Simulation summary

Br-terminated Si-face 3C-SiC(111) under −1.03% strain / DFT (PBEsol) / grafting energy 0.272 eV per site
diamond (111) terminated with 2/3 F and 1/3 H under −1.2% strain / DFT (PBEsol) / grafting energy 0.701 eV per site
mixed 1:1:1 As:Br:H monolayer on Ge(111) (full coverage, ε = +0.5%) / VASP (PBE) / grafting energy -0.270 eV per site
+0.8% strained C-terminated 3C-SiC(111) surface functionalized with ⅔ CN and ⅓ CH₃ / DFT (PBEsol) / grafting energy 0.783 eV per site
⅔ F + ⅓ Cl on Si(111) at −1.5% strain / VASP (PBE) / grafting energy -0.757 eV per site / ionisation potential 6.19 eV / electron affinity 5.75 eV
2:1 CN:Sb mixed monolayer on the silicon face of cubic (3C) SiC(111) strained by −1% / DFT (PBEsol) / grafting energy 0.469 eV per site
C-terminated 3C-SiC(111) surface functionalized with ⅔ CN and ⅓ As / DFT (PBEsol) / grafting energy 0.257 eV per site
⅓ CH3 + ⅓ CN + ⅓ P on Si(111) at −0.5% strain / VASP (PBE) / grafting energy 0.00281 eV per site / ionisation potential 6.19 eV / electron affinity 5.67 eV
silicon (111) surface at −3% applied strain with CH₃ grafted on two-thirds of the sites and SiH₃ on the rest / DFT (PBEsol) / grafting energy 0.290 eV per site
SH-terminated Si(111) / VASP (PBE) / grafting energy -0.355 eV per site
⅔ F + ⅓ OH on the Si face of 3C-SiC(111) / DFT (PBEsol) / grafting energy -1.03 eV per site
Si(111) terminated with 2/3 F and 1/3 CN / our DFT code (LDA) / grafting energy -0.557 eV per site / ionisation potential 7.81 eV / electron affinity 7.34 eV
⅓ Br + ⅓ H + ⅓ OLi on the Si face of 3C-SiC(111) at −2.3% strain / DFT (PBEsol) / grafting energy -0.853 eV per site
CN on Ge(111) at +0.7% strain / DFT (PBEsol) / grafting energy 0.284 eV per site
CH₃/H/N-terminated 3C-SiC(111) (C face, θ = 1/3 each, ε = −0.5%) / DFT (PBEsol) / grafting energy -0.146 eV per site
(111) diamond face strained by +3% with hydrogen on two thirds of its sites and NH₂ on the rest / DFT (PBEsol) / grafting energy 0.315 eV per site
Si(111) terminated with 2/3 F and 1/3 CCH under +1% strain / VASP (PBE) / grafting energy -0.616 eV per site / ionisation potential 5.04 eV / electron affinity 4.54 eV
Si(111)–CH₃ (ε = −2.5%) / DFT (PBEsol) / grafting energy 0.386 eV per site
⅔ CH3 + ⅓ CN on Ge(111) at +1% strain / DFT (PBEsol) / grafting energy 0.237 eV per site